Computed values

| compound | case | functional | remark | energetically favored charge state with E_F at the top of the valence band of monolayer WS2 [e] | charge state with the lowest formation energy for E_F at the CBM of ML WS2 [e] |
|---|---|---|---|---|---|
| O(Hf)2 dangling-bond defect near the a-HfO2/ML-WS2 interface | 1.2 Å into the a-HfO2 from interface 2 | HISS | one site in one model; shallow levels aren't counted; the defect moves or rebonds away from this site | 1 | -1 |